Simulation summary

[r²SCAN shifted to the HSE06 gap] tetragonal Fr3NbF8 (space group I-42m): onset of direct absorption at 1 per μm = 6.61 eV, computed onset above band gap = 0.50 eV, onset of direct absorption at 10 per μm = 7.39 eV, direct absorption at 589 nm = 0.00 per μm, efficiency of an ideal solar cell 0.5 μm thick by direct absorption = 0.0 %
[r²SCAN] tetragonal BaAu2Ga6 (space group P4/mmm): absorption of a small sphere in water (400 to 700 nm) = 8.6 μm²/μm³, absorption of a small sphere in water (700 to 1350 nm) = 1.8 μm²/μm³
[r²SCAN] monoclinic Re2SbO6 (space group C2/c): field gradient Vzz (Re) = -7.20 ×10²¹ V/m², field gradient's asymmetry (Re) = 0.55, quadrupole coupling size (Re) = 338 MHz, highest NQR line (Re) = 96.3 MHz, field gradient Vzz (Sb) = -34.1 ×10²¹ V/m², field gradient's asymmetry (Sb) = 0.26
[r²SCAN] monoclinic K3Na(SeO4)2: mean Bader basin volume (K) = 19.2 Å³, mean Bader basin volume (Na) = 8.2 Å³, mean Bader basin volume (Se) = 8.2 Å³, mean Bader basin volume (O) = 17.5 Å³
[r²SCAN+U] AgMgNiF6 (space group C2/c): electron mass (at 27° from [101]) = 1.4 m_e, electron mass (at 6° from [10−1]) = 4.4 m_e, electron mass (along b) = 20 m_e
[r²SCAN+rVV10] monoclinic Au2Bi3 (space group C2/c): formation energy = 0.06 eV per atom
[r²SCAN] LaCo3 (space group R-3m): electrons per atom (filled shells, La 5d) = 2.3, band centre from the Fermi level (filled shells, La 5d) = -2.33 eV, electrons per atom (filled shells, La 4f) = 0.2, band centre from the Fermi level (filled shells, La 4f) = -1.86 eV, electrons per atom (filled shells, Co 3d) = 7.7, band centre from the Fermi level (filled shells, Co 3d) = -2.68 eV
[r²SCAN+rVV10] La6MgGe2Se14 (space group P3): energy above hull = 0.0 meV/atom, cohesive energy = 4.97 eV/atom, density = 5.74 g/cm³
[r²SCAN] hexagonal Sc2Zn3In3 (space group P-6m2): permittivity at 633 nm (ε1) = -5.7, permittivity at 633 nm (ε2) = 23
[r²SCAN+rVV10] Sn3O4 (space group P21/c), 119Sn Mössbauer spectrum: mean isomer shift against CaSnO3 or SnO2 = 1.76 mm/s
[r²SCAN+rVV10] Rb2Ta3Cl9 (space group C2/m): computed least direct gap with spin-orbit coupling = 1.42 eV
[r²SCAN] orthorhombic MgAg5Au6 (space group Cmmm): colour CIELAB (L*) = 91, colour CIELAB (a*) = 1, colour CIELAB (b*) = 20, colour CIELAB (C*) = 20
[r²SCAN+rVV10] triclinic C13H22B2N2Zn (space group P-1): mean Bader basin volume (N) = 13.8 Å³, mean Bader basin volume (H) = 7.7 Å³, mean Bader basin volume (Zn) = 11.2 Å³, mean Bader basin volume (B) = 3.8 Å³, mean Bader basin volume (C) = 9.9 Å³
[r²SCAN+U] triclinic Fe2NbV3(PO4)6 (space group P1): energy above hull = 24 meV/atom, density = 3.45 g/cm³
[r²SCAN] Ca5Al9 (space group R-3m): interband ε2 (0.5 eV) = 54, interband ε2 (0.75 eV) = 49, interband ε2 (1 eV) = 41, interband ε2 (1.25 eV) = 27, interband ε2 (1.5 eV) = 22, interband ε2 (2 eV) = 22
[r²SCAN] rhombohedral La2Ir5B2 (space group R-3m): states at the Fermi level per eV per atom of its element (La 5d) = 0.24, states at the Fermi level per eV per atom of its element (La 4f) = 0.043, states at the Fermi level per eV per atom of its element (Ir 5d) = 0.26, states at the Fermi level per eV per atom of its element (B 2p) = 0.17